harmonic transition-state theory on r²SCAN+rVV10//rev-vdW-DF2 run on Mo(CH2CCH2)(ads) → Mo(ads) + CH2CCH2(ads) on Mo(321) (remark: the same calculation in rev-vdW-DF2 missed its lab check on barriers) finished: log10 of the forward rate constant in s⁻¹ at 200 °C = 2.4, log10 of the forward rate constant in s⁻¹ at 300 °C = 4.2, log10 of the forward rate constant in s⁻¹ at 400 °C = 5.4, log10 of the reverse reaction rate per site in s⁻¹ at unit coverages and 300 °C = 4.1
LAK on r²SCAN geometries run on a-InZnO (In:Zn = 2:1), In atom (bonded to 5 O; 2.83 Å from the defect) at interstitial H (charge -1; as H on metal; nearest metals Zn at 1.7 Å, In at 2.0 Å, Zn at 2.7 Å, In at 2.8 Å and In at 3.2 Å) (remark: such values missed their lab check, which had only other elements; a learned potential made the glass; usually not the lowest form at this charge; the sign means little, as η is near 1) finished: nuclear quadrupole interaction constant C_Q(¹¹⁵In) = 149 MHz
B2GP-PLYP-D3(BJ)//ωB97X-D3(BJ) run on the gas-phase dissociative ionization e⁻ + ScCl3(AsH3) → ScCl2(AsH3) + Cl⁺ + 2 e⁻ (remark: not checked against measurements) finished: thermochemical threshold Eth(0 K) = 18.30 eV
rev-vdW-DF2 run on CH2C(O)CHC(CH)O on the (111) surface of rhodium precovered with 3.0 iodine atoms per nm², 1.01 nm² surface supercell finished: minimum adsorbate–surface C–Rh distance = 2.04 Å, minimum adsorbate–surface O–Rh distance = 2.06 Å, r_max(C–C), adsorbate-internal bonds = 1.50 Å, largest C-O bond length inside the adsorbate = 1.31 Å